DFT (r2SCAN) predicts that In2Mg4PtRh in P-6m2, hexagonal has an Im ε_inter at ħω = 3 eV of 9.1 and an Im ε_inter at ħω = 5 eV of 5.5.